Simulation summary

| Formula | Symmetry | System | Method | Remark | Result |
|---|---|---|---|---|---|
| Pt3TeS2Se3 | P3m1 | neutral Se vacancy (site 1 of 3), 36-atom cell | optB88-vdW | - | DOS near E_F (about ±0.4 eV) 0.269 states/eV per atom |
| trigonal TiPtTe₄ | P3̄m1 | - | mBEEF | - | DOS near E_F (about ±0.4 eV) 0.466 states/eV per atom |
| tetragonal MgPd₂Zn | P4/mmm | - | HSE | - | DOS near E_F (about ±0.4 eV) 0.192 states/eV per atom; G_H 60.47 GPa; Hill Young's modulus E_H 155.4 GPa; C11 183.7 GPa; C12 88.85 GPa; C13 95.74 GPa |
| hexagonal Pd₂Ni₁₂Ge₇ | P6̄ | V_Ge⁰ (site 1 of 3), supercell size: 42 atoms | vdW-DF3-opt2 | - | DOS near E_F (about ±0.4 eV) 0.589 states/eV per atom |
| Sc4Ge2O | I4/mmm | In substituting for Ge, 1 in 10 | HSE | - | DOS near E_F (about ±0.4 eV) 0.590 states/eV per atom |
| orthorhombic La₂AuCu₄Si₃ | C222 | Sb_Si (4-fold site), 1 out of 9 | r²SCAN | - | DOS near E_F (about ±0.4 eV) 0.399 states/eV per atom |
| LuAuAl | P31m | - | GGA-PBEsol | - | DOS near E_F (about ±0.4 eV) 0.487 states/eV per atom |
| Sr2IrAuIn4 | Amm2 | - | rev-vdW-DF2 | - | DOS near E_F (about ±0.4 eV) 0.500 states/eV per atom |
| monoclinic La₂WMoC₃ | Cm | B_C (next to 1 Mo and 1 W), 16.7% B doping | HSE | - | DOS near E_F (about ±0.4 eV) 0.386 states/eV per atom |
| Bi₃Te₄ | - | I_Te (6-fold site) in a sheet, 25% I doping | MS1 | doubtful | DOS near E_F (about ±0.4 eV) 0.555 states/eV per atom |
| orthorhombic Zr₃FeN | Cmcm | - | GGA-PBEsol | - | DOS near E_F (about ±0.4 eV) 0.795 states/eV per atom |
| tetragonal YFe₄As₂ | P4₂/mnm | P_As, 1 out of 8 | r²SCAN | - | DOS near E_F (about ±0.4 eV) 0.467 states/eV per atom; spin polarization near the Fermi level -52.52 %; total spin magnetic moment of the cell 41.97 μ_B; largest atomic spin magnetic moment 2.819 μ_B |
| trigonal TiTaGe | P31m | V_Ti⁰, supercell size: 27 atoms | OFR2 | - | DOS near E_F (about ±0.4 eV) 0.479 states/eV per atom |
| HfMn4Al | F-43m | Zn substituting for Mn, 1 in 16 | GGA-PBEsol | - | DOS near E_F (about ±0.4 eV) 1.159 states/eV per atom; spin polarization near the Fermi level 7.31 %; largest atomic spin magnetic moment 0.510 μ_B |
| SnTe2 | C2/m | Sb substituting for Te, 1 in 16 | rVV10 | - | DOS near E_F (about ±0.4 eV) 0.632 states/eV per atom |
| hcp Fe | P63/mmc | Mo substituting for Fe, 1 in 36 | GGA-PBEsol | doubtful: it relaxed to a cell whose proportions differ from the given one's by over 8% | DOS near E_F (about ±0.4 eV) 1.244 states/eV per atom; total spin magnetic moment of the cell 0.073 μ_B; largest atomic spin magnetic moment 0.844 μ_B |